{"formula": "orthorhombic LuSBr", "sg": "Pmmn, orthorhombic", "case": "neutral hydrogen at an interstitial site (Hᵢ), supercell size: 24 atoms", "xc": "r2SCAN+D3(BJ)", "largest shift of a host atom [Å]": 0.227}
{"formula": "monoclinic Au₄Ag₇Sb", "sg": "C2/m, monoclinic", "case": "neutral nitrogen at an interstitial site (Nᵢ), supercell size: 36 atoms", "xc": "DFT-r2SCAN", "largest shift of a host atom [Å]": 0.421}